DD-r2SCAN run on GaAs (gallium arsenide), (V_Ga–Te_As) defect complex, spin-polarized, total moment 1 μB at charge state -1 and 0 μB at charge state -2 (remark: from an extrapolated curve; such barriers missed their lab check, and real ones can be far lower) finished: classical capture barrier from the configuration-coordinate curves (electron capture at charge -1) = 0.21 eV, Marcus capture barrier (electron capture at charge -1) = 0.51 eV, Marcus capture barrier (hole capture at charge -2) = 0.15 eV
r2SCAN+rVV10 run on hydroxylated α-phase Al2O3(0001) at 15.3 bridging OH per nm², reaction O-H* + LaCp3 → O-La(C5H5)2* + CpH (first ligand exchange), simulation box cross-sectional area: 1.37 nm2 (remark: not checked against measurements) finished: reaction energy (from the separated reactants to the separated products) = -0.64 eV, reaction energy (from the separated reactants to the adsorbed products, before desorption) = -1.09 eV, desorption energy of the gaseous product = 0.45 eV
RPBE run on W at the Σ3 (111)[1-10] symmetric tilt grain boundary (coherent twin) in fcc Rh, 1.33 solute atoms per nm² (remark: the same calculation in r2SCAN missed its lab check) finished: segregation energy from its most stable site in bulk Rh (negative if bound) (most stable site) = -0.05 eV
DD-PBE0 run on interstitial fluorine in amorphous indium gallium zinc oxide (In:Ga:Zn = 5:1:3), site-averaged (remark: a learned potential made the glass; not checked against measurements; a lower hop is often missed; one hop doesn't show how mobile it is) finished: lowest single-hop barrier (charge -1, F moves to another place) = 0.97 eV
HSE06 run on O vacancy with added NH near the interface of amorphous HfO2 on amorphous SiO2, in the amorphous HfO2, 1.2 Å away from interface 1 (remark: one site in one model; the passivant doesn't stay bonded at the defect) finished: net spin moment (charge state +2) = 0.00 μB
ωB97X-D3(BJ) run on TS of the protolysis GaH2F(g) + H2(g) → GaH3(g) + HF(g), singlet PES finished: magnitude of the imaginary frequency = 1033 cm-1, Ga-H distance (additional bond between the two reactants) = 1.85 Å, Ga-H Mayer bond order (additional bond between the two reactants) = 0.18, total Hirshfeld charge on the first reactant's atoms = -0.02 e
PBEsol run on diffusion of the Al self-interstitial along the coincidence interface of IrAl(110) with Ta-terminated WC-type TaN(0001), 9:16 coincidence cell, rotation angle 5.9°, TaN strained by -0.4% and -4.2% (remark: the same calculation in r2SCAN missed its lab check; an idealized interface) finished: migration barrier in the easiest direction minus the bulk's, plus the segregation energy = -2.49 eV
rev-vdW-DF2 run on Co_4 cluster on α-cristobalite SiO2(101) (2.4 OSiMe3/nm², 2.4 OH/nm²), lowest-energy geometry found, no chemical reaction with the support (remark: the same calculation in r2SCAN+rVV10 missed its lab check; may include a change of the surface itself; an atom lies within the surface; rests on an intact structure that is metastable against reacting with the surface) finished: binding energy per atom against isolated adatoms (positive if bound) = 1.97 eV, energy to detach one atom as an isolated adatom = 2.69 eV, energy per atom relative to the bulk metal = 2.62 eV, binding energy per atom against free atoms (positive if bound) = 2.55 eV, energy to split into adsorbed clusters of 2 and 2 atoms = 2.86 eV